Simulation summary

Within GGA-PBEsol, Cs3KRa4Bi4Te4O24 (space group P-42m) is found to have a mass per unit volume of 8.08 g/cm3.
Rb2Mg17Te18 (space group Cmm2) was studied in r2SCAN+rVV10, where its mass per unit volume equals 3.79 g/cm3, its energy relative to competing phases equals 59 meV per atom and its cohesive energy (E_coh) equals 3.10 eV per atom.